When 6R-plumbous iodide (carriers: holes) is calculated with full matrix elements in PBEsol, on HSE06's bands, the μ$_h$ from full matrix elements is 22 cm²/Vs.
When KAgO in I4/mmm (carriers: holes) is calculated with full matrix elements in PBEsol, on HSE06's bands, the μ$_h$ from full matrix elements is 2 cm²/Vs.